transition-state theory on RPBE//r2SCAN+rVV10 run on OH-terminated amorphous SiO₂ (4.1 OH/nm²), reaction O-H* + O-Si(SiCl3)Cl2* → (O)2Si(SiCl3)Cl* + HCl (later ligand exchange; following O-H* + Si2Cl6 → O-Si(SiCl3)Cl2* + HCl; the grafted Si is bonded to one O of the surface; SiCl3 = trichlorosilyl), 1.45 nm² cell (remark: r2SCAN+rVV10 missed its lab check on barriers; may be largely strain; one patch of a glass that a learned potential made) finished: common logarithm of the reaction rate constant over the barrier (s⁻¹) at T = 100 °C = -9.8, common logarithm of the reaction rate constant over the barrier (s⁻¹) at T = 200 °C = -5.3, common logarithm of the reaction rate constant over the barrier (s⁻¹) at T = 300 °C = -2.3, common logarithm of the reaction rate constant over the barrier (s⁻¹) at T = 400 °C = -0.2